wurtzite AlN (P63mc), C on N's site next to Ti on Al's site, charge +1, spin 1/2, about C3v symmetry, nucleus: Al with 4 N at 1.89 to 1.90 Å, 2.97 Å from the atom with the most spin; r2SCAN on HSE06 geometries (remark: the isotropic part lacks core polarization); a_iso(²⁷Al) 9.36 MHz; axial part b of the aluminum-27 hyperfine interaction (A∥ = A_iso + 2b) 0.38 MHz